silanol-terminated SiO2(101) in the α-cristobalite structure, α_OH = 4.9 OH/nm² (single silanols only), reaction O-Co(iPr-amd)* + H2O + H2O → O-Co(OH)* + HiPr-amd + H2O (co-reactant's ligand exchange; following O-H* + Co(iPr-amd)2 → O-Co(iPr-amd)* + HiPr-amd; the grafted Co is bonded to one O and one OH of the surface; iPr-amd = N,N'-diisopropylacetamidinato), cell cross-section 1.63 nm² parallel to the surface by rev-vdW-DF2//r2SCAN+rVV10 (remark: not checked against measurements; the reference surface isn't in its lowest form; the reference surface relaxed to a lower form) → adsorption energy of both molecules together, before reaction, negative if bound -1.18 eV, energy of the separated products relative to the separated reactants 0.72 eV, E(adsorbed products) − E(separated reactants), before desorption -1.27 eV, energy change on desorption of both gaseous reaction products 2.00 eV